{"compound": "copper dialuminide (CuAl₂)", "space_group": "I4/mcm", "system": "off-center substitutional S at the Al site", "method": "DFT-r2SCAN", "remark": "not checked against measurements", "relative formation energy of S (most stable site = 0) under extreme Cu-rich conditions, at which a native defect forms at no energy cost [eV]": 0.00, "relative formation energy of S (most stable site = 0) under extreme Al-rich conditions, at which a native defect forms at no energy cost [eV]": 0.17, "ΔEf relative to the most stable S site (midpoint chemical potentials) [eV]": 0.00}
{"compound": "iridium (Ir)", "space_group": "Fm-3m", "system": "S on a lattice site (S_{Ir})", "method": "RPBE", "remark": "not checked against measurements", "formation energy relative to the most stable S site [eV]": 0.00}
{"compound": "ruthenium aluminide (RuAl)", "space_group": "Pm-3m", "system": "S substitutional on Ru (S_{Ru})", "method": "DFT-r2SCAN", "remark": "not checked against measurements", "relative formation energy of S (most stable site = 0) under extreme Ru-rich conditions, at which a native defect forms at no energy cost [eV]": 2.13, "relative formation energy of S (most stable site = 0) under extreme Al-rich conditions, at which a native defect forms at no energy cost [eV]": 0.23, "ΔEf relative to the most stable S site (midpoint chemical potentials) [eV]": 1.18}
{"compound": "cobalt disilicide (CoSi₂)", "space_group": "Fm-3m", "system": "S interstitial (Sᵢ)", "method": "DFT-PBEsol", "remark": "not checked against measurements", "relative formation energy of S (most stable site = 0) under extreme Co-rich conditions, at which a native defect forms at no energy cost [eV]": 2.69, "relative formation energy of S (most stable site = 0) under extreme Si-rich conditions, at which a native defect forms at no energy cost [eV]": 2.98, "ΔEf relative to the most stable S site (midpoint chemical potentials) [eV]": 2.56}
{"compound": "scandium trialuminide (Al₃Sc)", "space_group": "Pm-3m", "system": "S substitutional on Al (S_{Al})", "method": "RPBE", "remark": "not checked against measurements", "relative formation energy of S (most stable site = 0) under extreme Al-rich conditions, at which a native defect forms at no energy cost [eV]": 0.41, "relative formation energy of S (most stable site = 0) under extreme Sc-rich conditions, at which a native defect forms at no energy cost [eV]": 0.00, "ΔEf relative to the most stable S site (midpoint chemical potentials) [eV]": 0.00}
{"compound": "tantalum (Ta)", "space_group": "Im-3m", "system": "S interstitial (Sᵢ)", "method": "RPBE", "remark": "not checked against measurements", "formation energy relative to the most stable S site [eV]": 0.00}
{"compound": "niobium (Nb)", "space_group": "Im-3m", "system": "S on a lattice site (S_{Nb})", "method": "DFT-PBEsol", "remark": "not checked against measurements", "formation energy relative to the most stable S site [eV]": 0.22}
{"compound": "Au", "space_group": "Fm-3m", "system": "interstitial S", "method": "RPBE", "remark": "not checked against measurements; may not be converged with the cell's size", "formation energy relative to the most stable S site [eV]": 0.84}